First-principles data

| Crystal | Space group | Case | Theory | Remark | E_surf [J m⁻²] |
|---|---|---|---|---|---|
| ZnNiIrBa(11-20) slab | No. 160 | 8.5 Å thin film | HSE | doubtful: it includes the strain energy of another functional's geometry | 1.09 |